First-principles data

DD-PBE0 on HSE06 geometries run on monoclinic ZrO2 (P21/c), F on O's site next to a vacancy of O, charge 0, spin 1/2, on the O site with 4 Zr at a mean 2.21 Å and the O site with 3 Zr at a mean 2.09 Å, about C1 symmetry, nucleus: Zr with 6 O at 2.09 to 2.26 Å, 3.34 Å from the atom with the most spin (remark: not checked against measurements) finished: quadrupole coupling eQVzz/h of ⁹¹Zr = -37.7 MHz
DD-PBE0 on HSE06 geometries run on monoclinic HfZrO₄ (Pc), H interstitial (Hᵢ), polar orthorhombic phase, Hf and Zr in alternate (001) planes, charge 0, spin 1/2, about C1 symmetry, nucleus: Zr with 7 O at 2.03 to 2.29 Å, 3.55 Å from the atom with the most spin (remark: not checked against measurements; this charge is never the stable one) finished: quadrupole coupling eQVzz/h of ⁹¹Zr = 21.1 MHz